Calculated properties

r2SCAN gives Rb2K6Au2O (rubidium potassium gold oxide) in P-31m an interband ε2 (3 eV) of 0.63 and an interband ε2 (5 eV) of 1.5.
r2SCAN gives intermetallic La3Ag2Ga3 in Cmcm an interband ε2 (0.5 eV) of 58, an interband ε2 (0.75 eV) of 42, an interband ε2 (1 eV) of 36, an interband ε2 (1.25 eV) of 26, an interband ε2 (1.5 eV) of 22 and an interband ε2 (2 eV) of 19.